Task: estimate the DFT-r2SCAN result for Bi1 Ni1 Tm1 (No. 216) (300 K).
Answer: lattice contribution to the thermal conductivity 13 W m-1 K-1, κ_L (isotopically pure) 13 W m-1 K-1, phonon thermal conductivity for a grain size of 100 nm 7.7 W m-1 K-1, thermal diffusivity of the lattice 6.8 mm²/s, C_V per unit volume 1.86 MJ/(m³ K) and heat-capacity-weighted phonon–phonon linewidth in per cent of frequency 0.74

Task: estimate the r2SCAN+rVV10 result for Mo1 S1 Se1 (No. 164) (300 K).
Answer: a-axis phonon thermal conductivity κ_ph 66 W m-1 K-1, LTC along the b-axis 66 W m-1 K-1 and c-axis lattice thermal conductivity 1.7 W m-1 K-1

Q: What does r2SCAN+rVV10 give for Cu1 O8 Pt3 (No. 166) (300 K) (remark: metallic, and in good metals electrons carry most of the heat; the lattice part leaves out scattering by electrons, so may be too high)?
A: The lattice contribution to the thermal conductivity is 42 W m-1 K-1, the κ_L (isotopically pure) is 42 W m-1 K-1, the phonon thermal conductivity for a grain size of 100 nm is 19 W m-1 K-1, the thermal diffusivity of the lattice is 16 mm²/s, the C_V per unit volume is 2.60 MJ/(m³ K) and the heat-capacity-weighted phonon–phonon linewidth in per cent of frequency is 0.60.

Q: What does r2SCAN+U give for B2 Ni1 O6 V1 (No. 2) (300 K)?
A: The lattice contribution to the thermal conductivity is 14 W m-1 K-1, the κ_L (isotopically pure) is 14 W m-1 K-1, the phonon thermal conductivity for a grain size of 100 nm is 9.7 W m-1 K-1, the thermal diffusivity of the lattice is 4.7 mm²/s, the C_V per unit volume is 2.91 MJ/(m³ K) and the heat-capacity-weighted phonon–phonon linewidth in per cent of frequency is 1.1.

Q: What does DFT-r2SCAN give for stannite Cu2ZnSiS4 (No. 121) (600 K)?
A: The lattice contribution to the thermal conductivity is 3.4 W m-1 K-1, the κ_L (isotopically pure) is 3.4 W m-1 K-1, the phonon thermal conductivity for a grain size of 100 nm is 1.9 W m-1 K-1, the thermal diffusivity of the lattice is 1.5 mm²/s, the C_V per unit volume is 2.23 MJ/(m³ K) and the heat-capacity-weighted phonon–phonon linewidth in per cent of frequency is 5.3.

Q: What does DFT-r2SCAN give for F9 Ga2 In1 (No. 150) (600 K)?
A: The lattice contribution to the thermal conductivity is 2.2 W m-1 K-1, the κ_L (isotopically pure) is 2.2 W m-1 K-1, the phonon thermal conductivity for a grain size of 100 nm is 2.0 W m-1 K-1, the thermal diffusivity of the lattice is 0.71 mm²/s, the C_V per unit volume is 3.10 MJ/(m³ K) and the heat-capacity-weighted phonon–phonon linewidth in per cent of frequency is 6.5.

Task: estimate the DFT-r2SCAN result for Ba3ZrIr2O9 (P63/mmc) (at 600 K).
Answer: lattice contribution to the thermal conductivity 2.4 W m-1 K-1, κ_L (isotopically pure) 2.4 W m-1 K-1, phonon thermal conductivity for a grain size of 100 nm 2.0 W m-1 K-1, thermal diffusivity of the lattice 0.86 mm²/s, C_V per unit volume 2.80 MJ/(m³ K) and heat-capacity-weighted phonon–phonon linewidth in per cent of frequency 3.1

Q: What does DFT-r2SCAN give for F4 Pd1 Sr1 (No. 140) (300 K)?
A: The lattice contribution to the thermal conductivity is 5.4 W m-1 K-1, the κ_L (isotopically pure) is 5.4 W m-1 K-1, the phonon thermal conductivity for a grain size of 100 nm is 3.6 W m-1 K-1, the thermal diffusivity of the lattice is 2.3 mm²/s, the C_V per unit volume is 2.39 MJ/(m³ K) and the heat-capacity-weighted phonon–phonon linewidth in per cent of frequency is 2.8.

Q: What does DFT-r2SCAN give for Cu2 Mn1 S4 Si1 (No. 121) (300 K)?
A: The lattice contribution to the thermal conductivity is 5.5 W m-1 K-1, the κ_L (isotopically pure) is 5.6 W m-1 K-1, the phonon thermal conductivity for a grain size of 100 nm is 2.6 W m-1 K-1, the thermal diffusivity of the lattice is 2.8 mm²/s, the C_V per unit volume is 1.98 MJ/(m³ K) and the heat-capacity-weighted phonon–phonon linewidth in per cent of frequency is 2.7.

Q: What does DFT-r2SCAN give for Sr2SmNbO6 (P21/c) (at 300 K)?
A: The lattice contribution to the thermal conductivity is 2.3 W m-1 K-1, the κ_L (isotopically pure) is 2.3 W m-1 K-1, the phonon thermal conductivity for a grain size of 100 nm is 1.9 W m-1 K-1, the thermal diffusivity of the lattice is 0.96 mm²/s, the C_V per unit volume is 2.36 MJ/(m³ K) and the heat-capacity-weighted phonon–phonon linewidth in per cent of frequency is 4.1.

Task: estimate the r2SCAN+rVV10 result for Al2 Bi1 Se4 (No. 126) (300 K).
Answer: a-axis phonon thermal conductivity κ_ph 2.5 W m-1 K-1, LTC along the b-axis 2.5 W m-1 K-1 and c-axis lattice thermal conductivity 4.9 W m-1 K-1

Task: estimate the r2SCAN+U result for As1 Co1 O6 Rh1 (No. 163) (600 K).
Answer: lattice contribution to the thermal conductivity 6.7 W m-1 K-1, κ_L (isotopically pure) 6.7 W m-1 K-1, phonon thermal conductivity for a grain size of 100 nm 5.0 W m-1 K-1, thermal diffusivity of the lattice 1.8 mm²/s, C_V per unit volume 3.70 MJ/(m³ K) and heat-capacity-weighted phonon–phonon linewidth in per cent of frequency 2.5

Q: What does r2SCAN+rVV10 give for Bi1 In1 S1 (No. 12) (600 K)?
A: The lattice contribution to the thermal conductivity is 1.4 W m-1 K-1, the κ_L (isotopically pure) is 1.4 W m-1 K-1, the phonon thermal conductivity for a grain size of 100 nm is 1.1 W m-1 K-1, the thermal diffusivity of the lattice is 1.0 mm²/s, the C_V per unit volume is 1.37 MJ/(m³ K) and the heat-capacity-weighted phonon–phonon linewidth in per cent of frequency is 3.6.

Task: estimate the DFT-r2SCAN result for MgZnZrO4 (Imma) (at 600 K).
Answer: a-axis phonon thermal conductivity κ_ph 4.7 W m-1 K-1, LTC along the b-axis 5.8 W m-1 K-1 and c-axis lattice thermal conductivity 4.1 W m-1 K-1

Task: estimate the DFT-r2SCAN result for chalcopyrite GaAs0.5P0.5 (No. 122) (600 K).
Answer: a-axis phonon thermal conductivity κ_ph 18 W m-1 K-1, LTC along the b-axis 18 W m-1 K-1 and c-axis lattice thermal conductivity 18 W m-1 K-1

Q: What does r2SCAN+U give for Ba4 Mn3 O10 (No. 64) (300 K)?
A: The a-axis phonon thermal conductivity κ_ph is 4.0 W m-1 K-1, the LTC along the b-axis is 2.2 W m-1 K-1 and the c-axis lattice thermal conductivity is 2.9 W m-1 K-1.